Calculated properties

| compound | symmetry | system | functional | remark | substitution energy E_sub [eV] |
|---|---|---|---|---|---|
| PuPt2 | Fd-3m | Pu-site Ti, substitution level 1/8 | DFT (LDA) | doubtful: it includes the strain energy of another functional's geometry | 1.3 |
| Ca2Pd4AlGe3 | P-4m2 | Al-site Pb, substitution level 1/4 | DFT-HSE06 | - | 1.1 |